## Magnéli phase V4O7
DFT (LDA) results
spin magnetic moment μS on the vanadium atom: 0.33 Bohr magnetons

## vanadium germanide (V5Ge3) (I4/mcm, tetragonal)
OFR2 results
spin magnetic moment μS on the vanadium atom: 0.00 Bohr magnetons

## A15 V3Sn
revPBE results
spin magnetic moment μS on the vanadium atom: 0.00 Bohr magnetons

## 1T-VSe2 (P-3m1)
optB88-vdW results
spin magnetic moment μS on the vanadium atom: 0.68 Bohr magnetons

## LaVI5O16 (P21/c)
HSEsol results
spin magnetic moment μS on the vanadium atom: 0.70 Bohr magnetons

## V2CAs MAX phase
rev-vdW-DF2 results
spin magnetic moment μS on the vanadium atom: 0.00 Bohr magnetons